{"formula": "TiGeSi", "sg": "No. 15", "case": "(001) in-plane biaxial strain of -0.8%", "xc": "DFT (PBE)", "density of states within about 0.2 eV of the Fermi level [states/eV per atom]": 0.361}
{"formula": "WTe2", "case": "2D sheet", "xc": "DFT (PBEsol)", "remark": "without LO-TO splitting", "top optical phonon [cm⁻¹]": 249}